First-principles data

crystal, case, method, remark, initial-state Zn 1s binding-energy shift (relative to its element's mean in the defect-free film) [eV], initial-state Zn 1s binding-energy shift (relative to the same atom without the defect) [eV]
amorphous InGaZnO4 of low density (5.24 g/cm³), "Zn atom (bonded to 4 O; 3.80 Å from the defect) at interstitial H (charge -1; as a hydroxyl; nearest metals Ga at 2.5 Å, Ga at 2.7 Å, In at 2.7 Å, Ga at 3.3 Å and Zn at 3.3 Å)", DFT-r2SCAN, "not checked against measurements; a learned potential made the glass; metals trap two of the electrons, and in HSE06 such forms are almost never as stable as charge +1; includes a lasting rearrangement of the glass; without the cell's charged background, about 0.2 eV higher per unit of positive charge; with the core hole its sign may differ", 0.51, -0.13
amorphous 1:1:2 indium-gallium-zinc oxide, "Zn atom (bonded to 4 O; to 5 O without the defect; 2.27 Å from the defect) at an O vacancy (charge 0; the missing O was bonded to 1 In and 3 Zn; nearest metals In at 1.6 Å, Zn at 1.8 Å, Zn at 2.3 Å, Zn at 2.4 Å and Ga at 3.6 Å)", DFT-r2SCAN, not checked against measurements; a learned potential made the glass; with the core hole its sign may differ, 0.73, 0.66